Task: estimate the PBEsol result for Ti2ZrBa3O9 (space group No. 25).
Answer: ΔEf -3.31 eV per atom